First-principles data

We ran DFT (PBE) on Pb2ZrNbO6 (lead zirconium niobium oxide) (space group Pmm2) and found that its E_f is -2.20 eV per atom. When intermetallic Pt3Cd3Sn2 (space group Pm) is calculated with MACE-MPA-0 (machine-learned potential) (remark: doubtful: it relaxed to a cell whose proportions differ from the given one's by over 8%), the E_f is -0.30 eV per atom. We ran DFT (PBE) on Sr2RuSnO6 (space group I4/m) (remark: not the ground state) and found that its E_f is -1.96 eV per atom. When gamma-InSe (space group R3m) is calculated with PET-OMAD-S+D3(BJ) (machine-learned potential), the E_f is -0.43 eV per atom. In experiments on it, the formation enthalpy is -118 kJ/mol (rhombohedral, 298 K). We ran DFT (PBEsol) on ZrNb5CN5 (space group P3m1) and found that its E_f is -1.29 eV per atom. When Mg3Cu2O4Cl2 (space group I4/mmm) is calculated with r2SCAN+D3(BJ), the E_f is -1.66 eV per atom. We ran r2SCAN+rVV10 on Si3Ge2 (space group R-3m) (remark: doubtful: it includes the strain energy of another functional's geometry) and found that its E_f is 0.74 eV per atom. When Hf2ZrTiO8 (hafnium zirconium titanium oxide) (space group Amm2) is calculated with DFT (PBE), the E_f is -3.30 eV per atom. When Ge5SiN8 (space group I-4) is calculated with optB88-vdW (remark: doubtful: it includes the strain energy of another functional's geometry), the E_f is -0.21 eV per atom. When InN (indium nitride) (space group P63/mmc) is calculated with DFT (PBE), the E_f is 0.49 eV per atom. In experiments on InN (wurtzite, P63mc), the formation enthalpy is -21 kJ/mol (298 K). We ran PET-OMAD-S (machine-learned potential) on Sn3C2Ge (space group P3m1) and found that its E_f is 0.70 eV per atom. We ran rev-vdW-DF2 on SnZnS2 (tin zinc sulfide) (space group P-6m2) and found that its E_f is -0.52 eV per atom. We ran PBE+D3(BJ) on β-In2Se3 (space group R-3m) and found that its E_f is -0.49 eV per atom. In experiments on In2Se3 (phase not stated), the formation enthalpy is -0.711 eV/atom (298 K). When PbGe (lead germanide) (space group P-3m1) is calculated with DFT (PBEsol), the E_f is 0.28 eV per atom. We ran DFT (PBEsol) on orthorhombic CsPbBr3 and found that its E_f is -1.43 eV per atom. We ran DFT-LDA on WMo2N3 (tungsten molybdenum nitride) (space group C2/m) (remark: doubtful: it includes the strain energy of another functional's geometry) and found that its E_f is -0.97 eV per atom. When Al2PAs (space group Cc) is calculated with PBE+D3(BJ) (remark: doubtful: it includes the strain energy of another functional's geometry), the E_f is -0.49 eV per atom. When TiNbSi2 (titanium niobium silicide) (space group R-3m) is calculated with DFT (PBEsol), the E_f is -0.39 eV per atom. We ran DFT (PBEsol) on MgHg2CoO4 (space group Cm) and found that its E_f is -0.88 eV per atom. When RuCo3GeSi3 (space group R3) is calculated with DFT (PBE), the E_f is -0.48 eV per atom. We ran r2SCAN meta-GGA on TiNbO4 (titanium niobium oxide) (space group P21) (remark: doubtful: it includes the strain energy of another functional's geometry) and found that its E_f is -2.98 eV per atom. When Ca2SnTiO6 (calcium tin titanium oxide) (space group Amm2) is calculated with DFT (PBE), the E_f is -2.60 eV per atom. When ScIn2GaO6 (scandium indium gallium oxide) (space group R3) is calculated with DFT (PBE), the E_f is -2.09 eV per atom. We ran MACE-MPA-0 (machine-learned potential) on Y2Sc2GaN5 (yttrium scandium gallium nitride) (space group R3m) and found that its E_f is -1.42 eV per atom.